DFT results

Compound  Symmetry  System  Functional  Remark  Local moment on the Rh atom (charge +1, in its PAW sphere) [μB]  Local moment on the Rh atom (charge -1, in its PAW sphere) [μB]  Local moment on the Rh atom (charge -3, in its PAW sphere) [μB]
YAl3N4  Cm  Rh on Y's site, an ordered alloy  DFT (r2SCAN)  the spin is unsure  0.53  1.85  0.66